[r²SCAN+U] Bi3FeO6 (Cmc21), (010) surface, ending in 2 O over O, from the bulk band edges: ionization potential = 6.03 eV
[r²SCAN+rVV10] TiS2(0001) (R-3m), top layer S, then Ti, from the bulk band edges: ionization potential = 6.08 eV